## hydroxylated (111) surface of MgO with a bridging OH coverage of 13.1 nm⁻², Mg atom (bonded to 3 O of the surface) of the adsorbed product of the step O-H* + O-Mg(C5H5)* → (O)2Mg* + CpH (earlier: MgCp2 binds at O-H and loses Cp as CpH), adsorbed at an areal density of 1.09/nm²
HSE06 ΔSCF on r2SCAN+rVV10 geometries results
remark: its lab check passed, but had no case like this; the product may have lower forms
binding energy offset of the magnesium 2p3/2 photoemission peak from the substrate's own peak: 1.82 eV

## amorphous SiO2 bearing 4.1 OH groups per square nanometer, Mg atom (bonded to 4 O of the surface) of the adsorbed product of the step O-H* + O-Mg(C5H5)* → (O)2Mg* + CpH (earlier: MgCp2 binds at O-H and loses Cp as CpH), adsorbed at an areal density of 0.69/nm²
PBEsol ΔSCF on r2SCAN+rVV10 geometries results
remark: not checked against measurements; one small patch, and a learned potential made the glass; the surface is metastable, as it has a lower form; the product may have lower forms
core-level Mg 2p3/2 binding-energy shift (relative to Mg bonded to 10 C in gaseous MgCp2): 1.19 eV